Simulation summary

Mg₃SnSi₂O₈ (space group C2/m, monoclinic) / SevenNet-l3i5 (machine-learned potential) / heat of formation: -2.40 eV/atom
Pb2BeZnSe4 (space group Pmmm) / HSE06 hybrid DFT (remark: doubtful: it includes the strain energy of another functional's geometry) / heat of formation: -0.25 eV/atom
chalcopyrite-type zinc tin antimonide / DFT-LDA / heat of formation: -0.02 eV/atom
Ba₂SbVN₄ (space group P4mm, tetragonal) / r2SCAN meta-GGA (remark: doubtful) / heat of formation: -0.64 eV/atom
Hf₃TiC₂S₂ (space group P-3m1, trigonal), P-3m1 chemical order, 20% hetero-pairs / DFT (PBEsol) / heat of formation: -1.42 eV/atom
Ge₂S₃Se (space group Cm, monoclinic) / vdW-DF-C09 / heat of formation: -0.39 eV/atom
SiS₂ (silicon disulfide) (space group Pa-3, cubic) / r²SCAN+D4 / heat of formation: -0.30 eV/atom; vs measured: SiS2 (Ibam): formation enthalpy -250.6 kJ/mol (298 K)
Hf2CoCu3Al2 (space group P3m1) / r2SCAN meta-GGA / heat of formation: -0.37 eV/atom
ZnY₂Pd₃ (space group P4/mmm, tetragonal) / PET-OMat-S (machine-learned potential) / heat of formation: -0.76 eV/atom
OsRuFe2P4 (space group Pm) / HSE06 hybrid DFT (remark: doubtful: it includes the strain energy of another functional's geometry) / heat of formation: -0.35 eV/atom
Pb₃CdSe₄ (space group I4/mmm, tetragonal) / r2SCAN meta-GGA / heat of formation: -0.65 eV/atom
ZrTiPd2Si2 (space group I-4) / r2SCAN meta-GGA / heat of formation: -0.26 eV/atom
Ga₈Pb (space group I4/mmm, tetragonal) / r2SCAN meta-GGA / heat of formation: 0.17 eV/atom
PbGe₂SeTe₂ (space group Immm, orthorhombic) / DFT (PBEsol) / heat of formation: -0.20 eV/atom
Rh₃Ni₂ (space group R-3m, rhombohedral) / r2SCAN meta-GGA / heat of formation: 0.06 eV/atom
Sb₄S₂TeSeCl₄ (space group Cm, monoclinic) / DFT-LDA (remark: doubtful: it includes the strain energy of another functional's geometry) / heat of formation: -0.56 eV/atom
Li2NbVS4 (space group P-6m2) / r²SCAN-L / heat of formation: -1.38 eV/atom
Sn₂N₂BrI (space group Pmm2, orthorhombic) / PET-OMAD-S+D3(BJ) (machine-learned potential) / heat of formation: -0.31 eV/atom
Mg2WMo (space group P4mm) / RPA@r²SCAN / heat of formation: 0.33 eV/atom
Au₂CdSiSe₂Te₂ (space group Fmm2, orthorhombic) / MACE-MPA-0 (machine-learned potential) / heat of formation: -0.19 eV/atom
LaAu₂AlO₄ (space group C2/m, monoclinic) / WC (remark: doubtful: it includes the strain energy of another functional's geometry) / heat of formation: -1.88 eV/atom
CuAgSi4Sb6 (space group Cm) / vdW-DF-cx (remark: doubtful: it includes the strain energy of another functional's geometry) / heat of formation: 0.23 eV/atom
CaO6Br2 (space group C2/c) / AM05 / heat of formation: -0.74 eV/atom; vs measured: CaO6Br2 (phase not stated): formation enthalpy -171.8 kcal/mol
W₃Se₄ (space group R-3, rhombohedral) / OFR2 (remark: doubtful: it includes the strain energy of another functional's geometry) / heat of formation: -0.36 eV/atom
Au4In3Sn3 (space group P3m1) / PET-OMat-S (machine-learned potential) / heat of formation: -0.22 eV/atom
ReMoS2Se2 (space group R3m) / DFT-LDA (remark: doubtful: it includes the strain energy of another functional's geometry) / heat of formation: -0.58 eV/atom
TaVCN (space group R-3m, rhombohedral) / AM05 (remark: doubtful: it includes the strain energy of another functional's geometry) / heat of formation: -0.92 eV/atom
C₇H₅P (space group Pc, monoclinic) / optB88-vdW (remark: doubtful: it includes the strain energy of another functional's geometry) / heat of formation: 0.20 eV/atom
AuPd2SnBi (space group P3m1) / r²SCAN+rVV10 / heat of formation: 0.00 eV/atom
CuZrF₆ (copper(II) hexafluorozirconate) (space group P2₁/c, monoclinic) / r2SCAN meta-GGA (remark: doubtful: it includes the strain energy of another functional's geometry) / heat of formation: -3.03 eV/atom
Te₂Se (space group P6₃mc, hexagonal), P63mc before relaxation / rev-vdW-DF2 / heat of formation: 0.02 eV/atom
FePb₄S₂Te₃ (space group I4mm, tetragonal) / DFT (PBEsol) / heat of formation: -0.18 eV/atom